Computed values

According to r2SCAN+rVV10, RbSbB6O12 (space group R-3, no. 148) has a computed Eg of 5.35 eV.
At the r2SCAN+rVV10 level, Tl2SeO3 (space group P-3, no. 147) shows a ρ of 7.43 g/cm³ and a cohesive energy (E_coh) of 3.56 eV/atom.
At the r2SCAN+rVV10 level, thallium copper hafnium telluride (Tl2Cu2HfTe4) (space group P4_2/mcm, no. 132) shows a ρ of 7.77 g/cm³, a decomposition energy (negative if stable) of 36 meV atom⁻¹ and a cohesive energy (E_coh) of 3.75 eV/atom.
According to r2SCAN+rVV10, Mo2O6·H2O (space group P2_1, no. 4) (remark: without LO-TO splitting) has a highest Γ-point phonon frequency of 3633 cm-1.